Within r2SCAN, La3CoGa2 in C2/c, monoclinic is found to have a second-order elastic constant C44 of 15.6 GPa, a second-order elastic constant C55 of 26.3 GPa, a second-order elastic constant C66 of 15.3 GPa, a second-order elastic constant C15 of -4.4 GPa, a second-order elastic constant C25 of -1.3 GPa and a second-order elastic constant C35 of 0.2 GPa.

Within r2SCAN, La4IrSn in P2_1/m, monoclinic is found to have a main component V_zz of the EFG tensor at Ir of 19.0 ×10²¹ V/m², an EFG asymmetry parameter η at the Ir site of 0.96, a size of the Ir NMR quadrupolar coupling C_Q of 375 MHz and a highest-frequency Ir NQR line of 214 MHz.

Ni2Rh2IrPt2 in C2/m, monoclinic was studied in r2SCAN + SOC, where its μ_orb of Ir (spins ∥ [−0.13 0 1]) equals 0.103 Bohr magnetons and its μ_orb of Pt (spins ∥ [−0.13 0 1]) equals 0.043 Bohr magnetons.

189Os Mössbauer spectroscopy of TiOs3Be8 in P3m1, trigonal was studied in r2SCAN, where its site-averaged isomer shift δ_IS referenced to a ¹⁸⁹Ir source equals -0.18 mm/s.

Nb on the Ti site (Nb_Ti) in tetragonal magnesium orthotitanate was studied in r2SCAN with HSE06 band edges, where its classical barrier for nonradiative hole capture in charge state 0 equals 2.77 eV.

ScTiSb in I4/mmm, tetragonal was studied in r2SCAN + SOC, where its Ti orbital moment for magnetization along [110] equals -0.020 Bohr magnetons and its orbital moment μ_L of Ti for spins parallel to the c axis equals -0.017 Bohr magnetons.

a-Ti0.9Sc0.1O1.95/4H-SiC was studied in r2SCAN (remark: a learned potential made the glass), where its dielectric layer mass density equals 3.324 g/cc and its ion-clamped dielectric constant of the insulator equals 4.482.

Cl on the O site (Cl_O) in barium trimolybdate (BaMo3O10) in P2_1/c, monoclinic (Wyckoff position 4e (0.43, 0.64, 0.92), at the chemical potential limit most favorable to the defect) was studied in r2SCAN with HSE06 band edges (remark: further charges may be stable), where its formation energy (E_F = E_g/2) equals 0.51 eV.

Within r2SCAN, the interface between Ni and 4H-SiC(0001) is found to have a γ_int of 0.92 J/m^2.

Within r2SCAN + SOC, La2NiRh4Sb3 in P-4m2 is found to have a magnetic anisotropy constant K of -0.11 MJ/m³ and a magnetocrystalline anisotropy energy of -0.14 meV per magnetic atom.

Electrons as charge carriers in Bi4GeTe7 in P-3m1, trigonal was studied in r2SCAN + SOC (remark: The undoped crystal's own electrons and holes change the coefficient by 10 μV/K or more up to 10¹⁹ per cm³ at 300 K, up to 10¹⁹ at 600 K and up to 10²⁰ at 900 K, and the second set's often at heavier doping and lower temperature too. Those values, of which some even have their sign reversed, hang on the gap, and on giving electrons and holes the same relaxation time. r2SCAN can close a real gap. HSE06 gives these bands a gap of 0.01 eV), where its (PF/τ)_max (300 K, abs(S) ≥ 100 μV/K) equals 2.9 ×10¹⁰ W/(m K² s), its (PF/τ)_max (600 K, abs(S) ≥ 100 μV/K) equals 7.2 ×10¹⁰ W/(m K² s) and its (PF/τ)_max (900 K, abs(S) ≥ 100 μV/K) equals 14 ×10¹⁰ W/(m K² s).

ScNbMn4 in R3m, rhombohedral was studied in r2SCAN + SOC, where its orbital moment μ_L of Sc for spins parallel to the c axis equals -0.005 Bohr magnetons and its orbital contribution to the Sc magnetic moment with spins oriented along the a axis equals -0.006 Bohr magnetons.

Mn2Co in Cmcm was studied in r2SCAN + SOC, where its orbital contribution to the Co magnetic moment with spins oriented along the a axis equals 0.050 Bohr magnetons and its orbital moment μ_L of Co for spins parallel to the c axis equals 0.050 Bohr magnetons.

Sr2Bi2Te5 in P-3m1 was studied in r2SCAN+rVV10 and r2SCAN, where its α_h equals 1.26, its binding energy E_pol of a hole polaron equals 19 meV and its h⁺ polaron eff. mass equals 0.81 m_0.

Within HSE06 + SOC, p-type carriers in Ca4Ni3C5 in C2/m, monoclinic is found to have a Seebeck coefficient (1e+18 cm⁻³ doping, 300 K) of 0 uV/K and a Seebeck coefficient (1e+19 cm⁻³ doping, 300 K) of 0 uV/K.

KTlOsCl6 in C2, monoclinic was studied in r2SCAN+rVV10, where its m* of holes at 2° from the c-axis equals 2.3 m_0, its hole eff. mass (2° from bc-plane normal) equals 46 m_0 and its b-axis hole mass m_h,b equals 50 m_0.